DFT results

[r²SCAN+rVV10] trisilylamine adsorbed on hydroxylated hexagonal La2O3(0001), with 10.0 OH per nm², molecular adsorption, coverage 0.83 nm⁻² (remark: one of several forms of this termination; the surface is metastable, as it has a lower form; a bond of the surface opens): shortest bond from adsorbate H to surface La = 2.52 angstrom, shortest bond from adsorbate Si to surface O = 1.67 angstrom, maximum change in Si–H bond length upon adsorption = 0.129 angstrom, maximum change in Si–N bond length upon adsorption = 0.039 angstrom